Zn9Mn9N17 (space group P3m1) by DFT (r2SCAN) -> G 96 GPa, elastic modulus (E) 249 GPa
K2Zr6C3O6 (space group P-31m) by DFT (r2SCAN) -> G 69 GPa, elastic modulus (E) 173 GPa
InGaO3 (space group R3m) by DFT (r2SCAN) -> G 80 GPa, elastic modulus (E) 212 GPa
Sc4Hf9S24 (space group C2/m) by r²SCAN+rVV10 -> G 28 GPa, elastic modulus (E) 68 GPa
Th2Ta2O9 (space group C2221) by DFT (r2SCAN) -> G 79 GPa, elastic modulus (E) 208 GPa
Ni5Al6 (space group Cmcm) by DFT (r2SCAN) -> G 99 GPa, elastic modulus (E) 246 GPa
BaSi7N10 (space group P1) by DFT (r2SCAN) -> G 110 GPa, elastic modulus (E) 268 GPa
Fe5CoGa2 (space group Pbam) by DFT (r2SCAN) -> G 71 GPa, elastic modulus (E) 185 GPa